DFT results

Crystal; Space group; Functional; Spin polarisation of the current along its most favourable direction [%]; Maximum altermagnetic spin splitting [eV]; Mean altermagnetic spin-splitting energy ⟨ΔE⟩ [eV]; E(lowest non-altermagnetic order) − E(lowest altermagnetic order) [meV per magnetic atom]
TlCoCl3; P6_3/mmc; r2SCAN+rVV10; 0.0; 0.00; 0.000; -389.7